Simulation summary

At the DFT (r2SCAN) level, AsFFeSr (space group P4/nmm) shows a B0 of 66 GPa.
According to r2SCAN+rVV10, FrI3Pb (space group Cmcm) has a calculated band gap Eg of 2.61 eV.
At the r2SCAN+U+rVV10 level, KMnGeO4 (space group Pnma) shows a D_calc of 4.43 g/cm3 and a ΔE vs. competing phases of 111 meV per atom.
At the DFT (r2SCAN) level, CrN (space group I4/mmm) shows a ΔEf of -0.54 eV/atom. When CrN (Fm-3m) is measured, the formation enthalpy is -29.8 kcal/mol (298 K).
According to DFT (r2SCAN), PrPt4B (space group P6/mmm) (remark: 4f moments left out) has a net magnetization of 0.00 μ_B/atom.
At the r2SCAN+rVV10 level, AsGaTeZn (space group Pmn21) shows a ΔEf of -0.43 eV/atom.
According to r2SCAN+rVV10, CoGe2O6Rb (space group Cmcm) has a B0 of 79 GPa.
According to r2SCAN+rVV10, S12Sn2Ti5 (space group P2/m) has a mean atomic volume of 21.4 Å3/atom.
According to DFT (r2SCAN), BeF4Li2 (space group Pmn21) has a ΔEf of -3.27 eV/atom. When BeF4Li2 (R-3) is measured, the formation enthalpy is -544.25 kcal/mol (298 K).
According to DFT-PBE, LiAl (space group P63/mmc) has a net magnetization of 0.00 μ_B/atom.
According to DFT-PBEsol, Rh2Pt (space group C2/m) has a mean atomic volume of 14.0 Å3/atom.
According to r2SCAN+U, RbMn2F8 (space group P2/m) has a maximum local moment m_max of 3.17 μB, a μ0M of 0.45 T and an energy by which FM order is favored over the best competing order of 0.0 meV per magnetic atom.
At the r2SCAN+U level, RbNiF4 (space group Pmma) shows a mean atomic volume of 14.3 Å3/atom.
At the DFT-PBE level, GeSiTe3 (space group F-43m) shows a net magnetization of 0.00 μ_B/atom.
According to DD-RSH-CAM with spin-orbit coupling, BiBr6Cs3 (space group I4/m) has a calculated DD-RSH-CAM minimum direct gap minus fundamental gap of 0.00 eV.
At the DFT (r2SCAN) level, MgNi2-type Fe2Sc shows a D_calc of 5.96 g/cm3, a ΔE vs. competing phases of 8 meV per atom, a cohesive energy per atom of 4.61 eV/atom and a DOS(EF) of 0.60 per eV per atom.
At the DFT (r2SCAN) level, KO2Sc (space group I-42d) shows a D_calc of 2.72 g/cm3, a ΔE vs. competing phases of 101 meV per atom and a cohesive energy per atom of 5.56 eV/atom. When KO2Sc (α-NaFeO2 type, R-3m) is measured, the density is 3.46 g/cm³ (powder).
At the r2SCAN+rVV10 level, K5AuSb2 (space group Pmmn) shows a calculated band gap Eg of 0.00 eV.
According to hybrid DFT (HSE06), BaSeO3 (space group P21/m) has a calculated band gap Eg of 5.36 eV.
According to DFT (r2SCAN), Ca2EuO6V (space group R-3) has a calculated minimum vertical gap between the valence and conduction bands of 0.73 eV.
At the r2SCAN+rVV10 level, BaGa2Se6Si (space group P1) shows a calculated minimum vertical gap between the valence and conduction bands of 2.69 eV. As measured, BaGa2Se6Si (trigonal, R3) has a band gap of 2.88 eV.
At the r2SCAN+U level, Fe3O4 (space group C2/m) shows a D_calc of 5.08 g/cm3 and a ΔE vs. competing phases of 19 meV per atom. In experiments on Fe3O4 (magnetite, Fd-3m), the density is 5.2 g/cm³ (synthetic).
According to an optimally tuned hybrid (PBE-based), MoSBr (space group F-43m) has a tuned percentage of short-range HF exchange of 14.2 % and a spread of the Wannier function used for tuning of 6.62 Å².
At the vdW-DF3-opt2 level, Cd2Cl7Na3 (space group R-3m) shows a net magnetization of 0.00 μ_B/atom.